Computed values

crystal, space group, system, functional, remark, result
CdZrCu4 intermetallic, "F-43m, no. 216", -, WC, -, average DOS within approximately ±0.2 eV of the Fermi level 0.222 states/eV per atom
RhInO4 (rhodium indium oxide), "P2_1/c, no. 14", -, SevenNet-l3i5 (machine-learned potential), -, atomic volume 11.9 Å³/atom
PbB2Se4, I422, -, DFT (PBEsol), -, atomic volume 21.5 Å³/atom
CaMn2As2 (calcium manganese arsenide), "P2_1/m, no. 11", -, PBEsol+DMFT, -, theoretical E_gap 0.00 eV
Ta2RuNi intermetallic, "P4/mmm, no. 123", -, DFT-LDA, -, formation energy per atom -0.22 eV/atom
Al2TeSe, "R3m, no. 160", -, DFT-LDA, doubtful, CBM effective mass 0.37 m_e
NaSbTe2, "P4mm, no. 99", -, r2SCAN meta-GGA, doubtful: the gap is so narrow that the bands may be inverted, CBM effective mass 0.08 m_e
LuScAl2O6, R3, -, DFT (PBEsol), doubtful, hole conductivity effective mass (directional harmonic mean) 0.986 m_e
Sc3TiIr4, P4/mmm, -, SCAN, doubtful: it includes the strain energy of another functional's geometry, formation energy per atom -1.18 eV/atom
Ni2AuSn2 intermetallic, "P3m1, no. 156", under 12 GPa, DFT-LDA, -, average DOS within approximately ±0.2 eV of the Fermi level 0.357 states/eV per atom
Al2PSb, "R3m, no. 160", -, HSE06 hybrid DFT, -, theoretical E_gap 1.00 eV
BaPAs, P21/m, -, HSE06 hybrid DFT, -, theoretical E_gap 0.00 eV
MgSc2Au intermetallic, "Fm-3m, no. 225", -, PET-OMAD-S (machine-learned potential), -, atomic volume 19.8 Å³/atom
AlPS2TeSe, "P1, no. 1", 1/1 superlattice, DFT-LDA, doubtful: it includes the strain energy of another functional's geometry, formation energy per atom -0.38 eV/atom
Cu2SnTe3, Imm2, -0.8% biaxial strain in the (001) plane, DFT (PBEsol), -, average DOS within approximately ±0.2 eV of the Fermi level 0.158 states/eV per atom; total energy per atom referenced to zero strain 0.686 meV per atom; mean in-plane normal stress in the tension-positive convention -0.494 GPa
Ti2Al2CN, "Imm2, no. 44", -, DFT-LDA, -, average DOS within approximately ±0.2 eV of the Fermi level 0.481 states/eV per atom
LaPdAl intermetallic, "P-6m2, no. 187", -, MACE-MPA-0 (machine-learned potential), -, C44 30.93 GPa; ν_VRH 0.387
MgCu5 intermetallic, "P-62m, no. 189", -, HSE06 hybrid DFT, -, average DOS within approximately ±0.2 eV of the Fermi level 0.246 states/eV per atom
VNb2CN2, "I4/mmm, no. 139", -, PBEsol+DMFT, -, long-time d-shell moment in the paramagnet (maximum over sites) 0.405 μ_B; largest instantaneous d-shell moment m_inst 1.820 μ_B; quasiparticle mass enhancement 1/Z 1.339
Al2InP3 (aluminum indium phosphide), "P6_322, no. 182", under biaxial strain of -3.6% in the (10-10) plane, DFT (PBEsol), -, atomic volume 17.0 Å³/atom
Mg5Cu intermetallic, "P-62m, no. 189", -, vdW-DF3-opt1, -, atomic volume 19.4 Å³/atom
MgSnCl6, R-3, -, SevenNet-l3i5 (machine-learned potential), -, formation energy per atom -1.22 eV/atom
SrScAu2Ga2 intermetallic, "P-3m1, no. 164", -, r2SCAN meta-GGA, -, formation energy per atom -0.82 eV/atom
Na2K3Br5 (sodium potassium bromide), "C2/m, no. 12", -, GW (G0W0 from r²SCAN), -, theoretical smallest direct gap 6.933 eV